DFT results

- a free-standing (100) film of 8 cation layers cut from tetragonal (P42/nmc) Hf0.5Zr0.5O2, indexed on a 3.6 × 3.6 × 5.2 Å cell, Hf and Zr in alternate planes, at +1.5% biaxial strain, bare: LDA on r²SCAN+rVV10 geometries (remark: not checked against measurements) relative energy of the identically strained bulk counterpart (unstrained monoclinic P21/c bulk taken as zero) 119.1 meV per cation
- freestanding (111)-oriented film of cubic HfO2 (P-43m, 5 cation layers thick), at -3% biaxial strain, bare, held to its symmetry: r²SCAN on r²SCAN+rVV10 geometries (remark: not checked against measurements) relative energy of the identically strained bulk counterpart (unstrained monoclinic P21/c bulk taken as zero) 229.3 meV per cation
- a free-standing (100) film of 8 cation layers cut from tetragonal (P42/nmc) ZrO2, indexed on a 3.6 × 3.6 × 5.2 Å cell, at -3% biaxial strain, bare: HSE06 on r²SCAN+rVV10 geometries (remark: not checked against measurements) relative energy of the identically strained bulk counterpart (unstrained monoclinic P21/c bulk taken as zero) 150.0 meV per cation